Calculated properties

At the OFR2 level, Ag2HgSnSeSTe2 in Cm (remark: doubtful: it includes the strain energy of another functional's geometry) shows an alloy formation enthalpy from the Fmm2 parent compounds Ag2HgSnSe2Te2 and Ag2HgSnS2Te2 of -1.167 meV per atom.